Calculated properties

| crystal | symmetry | functional | first-neighbor distance r(Ag–Ga) [angstrom] | first-neighbor distance r(Ag–Sn) [angstrom] | first-neighbor distance r(La–Sn) [angstrom] |
|---|---|---|---|---|---|
| tetragonal Ag₂GaLaSn | P4/nmm, No. 129 | DFT (r2SCAN) | 2.60 | 2.66 | 3.47 |